Simulation summary

ZnHgGe2P2As2 in P1 / MACE-MPA-0 (machine-learned potential) / heat of formation: -0.07 eV/atom
W2VSnS8 in Imm2 / r2SCAN+D3(BJ) / heat of formation: -0.75 eV/atom
TaNb2Si2 in P4/mbm / optB88-vdW (remark: doubtful: it includes the strain energy of another functional's geometry) / heat of formation: -0.52 eV/atom
CuSn2GaO4 in C2/m / LDA (remark: doubtful: it includes the strain energy of another functional's geometry) / heat of formation: -1.52 eV/atom